MEAM (force field) run on Mg2Al5 (space group I4/mmm), -2.4% uniaxial strain along [110] finished: strain energy per atom = 1.770 meV per atom, uniaxial normal stress (compression negative) = -1.280 GPa
PET-MAD-S 1.6 (machine-learned potential) run on Ba2TiSnO6 (space group P4/mmm), +2.4% uniaxial strain along [001] finished: strain energy per atom = 5.473 meV per atom, uniaxial normal stress (compression negative) = 5.219 GPa
GFN1-xTB (tight binding) run on rhombohedral ordered AlP0.5As0.5 (space group R3m), +0.5% biaxial strain in the (0001) plane finished: strain energy per atom = 0.481 meV per atom, mean in-plane normal stress in the tension-positive convention = 0.714 GPa
DFT-PBE run on CuAu-ordered InGaSb2 (space group P-4m2), -0.5% biaxial strain in the (001) plane finished: strain energy per atom = 0.338 meV per atom, mean in-plane normal stress in the tension-positive convention = -0.321 GPa
SevenNet-0 (machine-learned potential) run on monoclinic Hg3Cd3S4Se2 (space group Cm), +1.6% uniaxial strain along [100], other dimensions held finished: strain energy per atom = 1.473 meV per atom, uniaxial normal stress (compression negative) = 1.053 GPa
PET-OMat-S (machine-learned potential) run on tetragonal Mn3S2Se (space group I-4m2), -1.2% biaxial strain in the (001) plane (remark: not the ground state) finished: strain energy per atom = 1.055 meV per atom, mean in-plane normal stress in the tension-positive convention = -0.613 GPa
MACE-MPA-0 (machine-learned potential) run on monoclinic In3Sc4YN8 (space group Pm), +1% biaxial strain in the (001) plane finished: strain energy per atom = 2.905 meV per atom, mean in-plane normal stress in the tension-positive convention = 3.680 GPa
PET-OMat-S+D3(BJ) (machine-learned potential) run on orthorhombic Sn4Ge2HfSiO16 (space group Fmmm), +2.4% shear strain between [001] and [010] finished: strain energy per atom = 1.007 meV per atom, shearing stress (τ) = 1.201 GPa
PET-OMat-S (machine-learned potential) run on Al3BN4 (space group P-43m), +1.2% biaxial strain in the (001) plane finished: strain energy per atom = 3.217 meV per atom, mean in-plane normal stress in the tension-positive convention = 4.387 GPa
PET-OMAD-S (machine-learned potential) run on zinc metagermanate ilmenite, -0.5% biaxial strain in the (10-10) plane finished: strain energy per atom = 0.452 meV per atom, mean in-plane normal stress in the tension-positive convention = -1.464 GPa
PET-OMat-S (machine-learned potential) run on trigonal La2Au2GeIn (space group P3m1), +1% uniaxial strain along [1-100] finished: strain energy per atom = 0.305 meV per atom, uniaxial normal stress (compression negative) = 0.415 GPa
SevenNet-0 (machine-learned potential) run on orthorhombic NiCo2VSi2 (space group Pmc21), +2.4% biaxial strain in the (001) plane finished: strain energy per atom = 6.292 meV per atom, mean in-plane normal stress in the tension-positive convention = 3.230 GPa
MACE-MPA-0 (machine-learned potential) run on orthorhombic SnIn3Au2Pd2 (space group Amm2), +2.4% uniaxial strain along [001] finished: strain energy per atom = 2.019 meV per atom, uniaxial normal stress (compression negative) = 1.290 GPa
DFT-PBE run on monoclinic HfSe2 (hafnium diselenide) (space group P21/c), -1% biaxial strain in the (100) plane finished: strain energy per atom = 2.150 meV per atom, mean in-plane normal stress in the tension-positive convention = -1.464 GPa
DFT-PBEsol run on Ruddlesden-Popper ZrSr2O4, -4.5% biaxial strain in the (001) plane finished: strain energy per atom = 60.56 meV per atom, mean in-plane normal stress in the tension-positive convention = -15.48 GPa
PET-OMat-S (machine-learned potential) run on orthorhombic GaIn2P3 (space group Imm2), -2.4% uniaxial strain along [001] finished: strain energy per atom = 2.749 meV per atom, uniaxial normal stress (compression negative) = -1.456 GPa
PET-MAD-S 1.6 (machine-learned potential) run on tetragonal Sc2PCl3 (space group P4/mmm), +3% uniaxial strain along [110], other dimensions held finished: strain energy per atom = 7.920 meV per atom, uniaxial normal stress (compression negative) = 3.576 GPa
DFT-PBEsol run on gahnite (zinc aluminate), +2.4% biaxial strain in the (001) plane finished: strain energy per atom = 8.841 meV per atom, mean in-plane normal stress in the tension-positive convention = 6.242 GPa
PET-OMAD-S (machine-learned potential) run on rhombohedral InZnScO4 (space group R3m), +4.5% shear strain between [0001] and [1-100] finished: strain energy per atom = 4.036 meV per atom, shearing stress (τ) = 2.276 GPa
HSE03 run on cubic CuAg3I4 (space group P-43m), +2.4% biaxial strain in the (110) plane (remark: doubtful: it includes the strain energy of another functional's geometry) finished: strain energy per atom = 4.071 meV per atom
DFT-PBEsol run on B1 scandium nitride, -1% biaxial strain in the (001) plane finished: strain energy per atom = 3.441 meV per atom, mean in-plane normal stress in the tension-positive convention = -5.075 GPa
DFT-PBEsol run on Li4TaBiV2O12 (space group R3), +1.6% biaxial strain in the (0001) plane finished: strain energy per atom = 3.277 meV per atom, mean in-plane normal stress in the tension-positive convention = 3.221 GPa
CHGNet 0.3.0 (machine-learned potential) run on monoclinic V2NbHfO8 (space group P2/m), +4.5% biaxial strain in the (001) plane, other dimensions held finished: strain energy per atom = 58.63 meV per atom, mean in-plane normal stress in the tension-positive convention = 16.85 GPa
MACE-MPA-0 (machine-learned potential) run on Sr2HfRuO6 (space group P4/mcc), +1.2% biaxial strain in the (001) plane finished: strain energy per atom = 2.993 meV per atom, mean in-plane normal stress in the tension-positive convention = 2.968 GPa